DFT results

According to DFT-r2SCAN, SrMg5Al2 (Immm) has an rms Fermi velocity of 7.24 10⁵ m/s, an unscreened plasma frequency along a of 4.49 eV, an unscreened plasma frequency along b of 4.57 eV and a c-axis plasma frequency of 4.49 eV.
At the DFT-r2SCAN level, Nb2Se3 (P21/m) shows an rms Fermi velocity of 2.50 10⁵ m/s, an unscreened plasma frequency along a of 1.26 eV, an unscreened plasma frequency along b of 2.30 eV and a c-axis plasma frequency of 1.36 eV.
According to DFT-r2SCAN, ordered Hf0.25Zr0.75N (R-3m) has an rms Fermi velocity of 9.56 10⁵ m/s, an unscreened plasma frequency along a of 8.09 eV, an unscreened plasma frequency along b of 8.09 eV and a c-axis plasma frequency of 7.53 eV.
According to DFT-r2SCAN, Li6MgPb2 (P-3m1) has an rms Fermi velocity of 6.32 10⁵ m/s, an unscreened plasma frequency along a of 3.35 eV, an unscreened plasma frequency along b of 3.35 eV and a c-axis plasma frequency of 2.63 eV.